compound & system & theory & remark & result \\
\hline
thermal ALD of RhAl on Al/Rh-terminated RhAl(110) from Rh(C2H4)2Cp, then Al(CH3CH(CH2)CH3)3 & doses: 10 Pa for 2 s then 100 Pa for 10 s, with 5 s purges & a mean-field microkinetic model on rev-vdW-DF2 (worse than guessing on published processes) & this model missed its lab check; the model has no sink for the precursor's carbon, so any that stays limits growth; by-products leave only because the model's crowding weakens their binding; the cycles deposit an excess of the co-reactant's metal, off the film's composition, with solid C favoured; the co-reactant alone keeps depositing its own metal & net per-cycle Al growth at 300 °C 41 atoms/nm²; net per-cycle Rh growth at 300 °C 0.27 atoms/nm² \\
Ge:ZrO$_{2}$ in the antipolar Pbca phase, 18.8 cation% Ge & stress-free, one quasi-random Zr26Ge6O64 cell & r2SCAN+rVV10 & - & effective coordination number of germanium 5.3; mean bond length of germanium atoms 1.888 Å; effective coordination number of zirconium 6.6; mean bond length of zirconium atoms 2.143 Å; effective coordination number of oxygen 3.0; mean bond length of oxygen atoms 2.074 Å \\